Computed values

GB diffusion of Sn in the Σ5 (310)[001] symmetric tilt GB of fcc Rh by RPBE (remark: the same calculation in r2SCAN missed its lab check; may depend on the cell's width) -> activation energy for diffusion along [1-30] (including any defect formation energy) 1.75 eV, change in diffusion activation energy from bulk to boundary (direction of lowest activation energy) -1.41 eV, Qgb,min − Q_bulk + E_seg -1.94 eV